{"formula": "MgRb2S4Si", "sg": "Fddd", "xc": "HSE06", "computed Eg [eV]": 4.30}
{"formula": "AgBHg2S4", "sg": "Pmn2_1", "xc": "r2SCAN", "formation energy per atom [eV per atom]": -0.28}
{"formula": "AuCu3I4", "sg": "P-43m", "case": "(221) surface plane", "xc": "r2SCAN+rVV10", "specific surface energy [J m-2]": 0.22}
{"formula": "N8O4RbZr10", "sg": "P2/m", "xc": "r2SCAN", "formation energy per atom [eV per atom]": -2.30}
{"formula": "Ag2Al2S3Te", "sg": "C2", "xc": "HSE06", "computed direct gap Eg^dir [eV]": 2.64, "computed band gap with SOC [eV]": 2.54, "theoretical density [g/cm3]": 4.35, "E_hull (compound itself excluded from the hull) [meV per atom]": 40}
{"formula": "K2SeS4", "sg": "P-1", "xc": "HSE06+D3", "computed Eg [eV]": 2.10}
{"formula": "C3S", "sg": "P4/ncc", "xc": "r2SCAN+U ΔSCF", "ΔE_Stokes(Ce³⁺) [eV]": 0.39}
{"formula": "C3TiV2", "sg": "C2/m", "xc": "r2SCAN", "formation energy per atom [eV per atom]": -0.69}